Calculated properties

Formula, Case, Theory, Remark, Thermodynamic threshold energy at 0 K [eV]
the gas-phase dissociative ionization e⁻ + WCl3Br2 → WCl3Br + Br⁺ + 2 e⁻, -, B2GP-PLYP-D3(BJ)//ωB97X-D3(BJ), not checked against measurements, 13.98
Fe(OH)⁻ + OH channel of dissociative attachment to Fe(OH)2 in the gas phase, -, B2GP-PLYP-D3(BJ)//ωB97X-D3(BJ), not checked against measurements, 3.46
reaction COBr(g) + e⁻ → CO⁺(g) + Br⁻(g) + e⁻, -, B2GP-PLYP-D3(BJ)//ωB97X-D3(BJ), not checked against measurements, 10.71
the gas-phase dissociative ionization e⁻ + PCl2(OEt) → PCl2 + OEt⁺ (rearranged) + 2 e⁻, -, ωB97M-V//ωB97X-D3(BJ), not checked against measurements, 10.02
gas-phase dissociative ionization e⁻ + AlH2Ph → AlH2⁺ + Ph + 2 e⁻, -, r²SCAN-D4//ωB97X-D3(BJ), not checked against measurements, 10.94
the gas-phase dissociative electron attachment e⁻ + BMe2(OEt) → BMe2 + OEt⁻, -, PBE0-D3(BJ)//ωB97X-D3(BJ), not checked against measurements, 4.10
gas-phase dissociative electron attachment e⁻ + Rh(acac)(C2H4)2 → Rh(acac)(C2H4)⁻ + C2H4, acac: acetylacetonato, r²SCAN-D4//ωB97X-D3(BJ), not checked against measurements, 0.92
gas-phase dissociative ionization e⁻ + GeMe2(OMe) → GeMe(OMe)⁺ + CH3 + 2 e⁻, -, PBE0-D3(BJ)//ωB97X-D3(BJ), not checked against measurements, 9.72
gas-phase dissociative electron attachment e⁻ + c-C4F8O → C4F7O (SMILES F[C]1OC(F)(F)C(F)(F)C1(F)F) + F⁻, parent molecule: octafluorotetrahydrofuran, ωB97M-V//ωB97X-D3(BJ), not checked against measurements, 1.88
gas-phase dissociative electron attachment e⁻ + SiPhF2 → SiF2 + Ph⁻, -, ωB97M-V//ωB97X-D3(BJ), not checked against measurements, 0.90
dissociative electron attachment to gas-phase MnO(OH)2 yielding O⁻ and Mn(OH)2, -, ωB97M-V//ωB97X-D3(BJ), not checked against measurements; the double hybrid and the other functionals disagree, 1.40
H-atom loss on electron ionization of gaseous CH3CHF (products: C2H3F⁺ + H + 2 e⁻), parent molecule: 1-fluoroethyl radical, PBE0-D3(BJ)//ωB97X-D3(BJ), not checked against measurements, 11.70
H-atom loss on electron ionization of gaseous GaHFCl (products: GaFCl⁺ + H + 2 e⁻), -, r²SCAN-D4//ωB97X-D3(BJ), not checked against measurements, 11.99
H-atom loss on electron ionization of gaseous HOCH2CH2OH (products: HOCHCH2OH⁺ + H + 2 e⁻), parent molecule: ethylene glycol, PBE0-D3(BJ)//ωB97X-D3(BJ), -, 10.49
gas-phase NCO⁺ formation via e⁻ + ScCl2(NCO) → ScCl2 + NCO⁺ + 2e⁻, -, B2GP-PLYP-D3(BJ)//ωB97X-D3(BJ), not checked against measurements, 17.22
reaction CHF2I(g) + e⁻ → CF2I⁺(g) + H⁻(g) + e⁻, -, CCSD(T)//ωB97X-D3(BJ), not checked against measurements, 11.53
the gas-phase dissociative ionization e⁻ + SnMe3(OAc) → SnMe2(OAc)⁺ + CH3 + 2 e⁻, -, ωB97M-V//ωB97X-D3(BJ), not checked against measurements, 8.83
Cl⁺ fragment ion production via e⁻ + RuCl2(CO)2 → RuCl(CO)2 + Cl⁺ + 2e⁻ in the gas phase, -, CCSD(T)//ωB97X-D3(BJ), not checked against measurements, 15.73
gas-phase dissociative electron attachment e⁻ + GeH(NMe2) → Ge(NMe2) + H⁻, -, PBE0-D3(BJ)//ωB97X-D3(BJ), not checked against measurements, 2.25
gas-phase dissociative electron attachment e⁻ + Mo(vinyl)F5 → Mo(vinyl)F4⁻ + F, -, ωB97M-V//ωB97X-D3(BJ), not checked against measurements, 0.09
gas-phase dissociative electron attachment e⁻ + ScH(vinyl)2 → ScH(vinyl) + C2H3⁻, -, ωB97M-V//ωB97X-D3(BJ), not checked against measurements, 2.87
Br⁺ fragment ion production via e⁻ + CoBr3 → CoBr2 + Br⁺ + 2e⁻ in the gas phase, -, r²SCAN-D4//ωB97X-D3(BJ), not checked against measurements, 13.91
the gas-phase dissociative electron attachment e⁻ + SiF2Cl → SiF2⁻ + Cl, -, PBE0-D3(BJ)//ωB97X-D3(BJ), not checked against measurements, 2.35
the gas-phase dissociative electron attachment e⁻ + pyridine → C5H4N (SMILES [c]1ccncc1) + H⁻, -, ωB97M-V//ωB97X-D3(BJ), not checked against measurements, 4.04
gas-phase ion-pair formation e⁻ + SiMe3(NiPr2) → SiMe3⁻ + NiPr2⁺ (rearranged) + e⁻, -, ωB97M-V//ωB97X-D3(BJ), not checked against measurements, 8.20
reaction PtF2(g) + e⁻ → PtF⁺(g) + F⁻(g) + e⁻, -, CCSD(T)//ωB97X-D3(BJ), not checked against measurements; a ground state's spin is unsure, 11.15
the gas-phase dissociative electron attachment e⁻ + ZnMe(CF3) → Zn(CF3)⁻ + CH3, -, ωB97M-V//ωB97X-D3(BJ), not checked against measurements, 1.40
the gas-phase ion-pair formation e⁻ + InMe2(OMe) → InMe(OMe)⁺ + CH3⁻ + e⁻, -, PBE0-D3(BJ)//ωB97X-D3(BJ), not checked against measurements, 9.18
gas-phase dissociative ionization e⁻ + AlH2Ph → AlHPh + H⁺ + 2 e⁻, -, ωB97M-V//ωB97X-D3(BJ), not checked against measurements, 17.16
dissociative electron attachment to gas-phase IrH(PF3) yielding H⁻ and Ir(PF3), -, ωB97M-V//ωB97X-D3(BJ), "not checked against measurements; includes a large, rough spin-orbit shift", 1.88
gas-phase NH2⁺ formation via e⁻ + Zr(NH2)4 → Zr(NH2)3 + NH2⁺ + 2e⁻, -, ωB97M-V//ωB97X-D3(BJ), not checked against measurements, 15.38
the gas-phase dissociative electron attachment e⁻ + GeH3Me → GeH3⁻ + CH3, -, ωB97M-V//ωB97X-D3(BJ), not checked against measurements, 1.68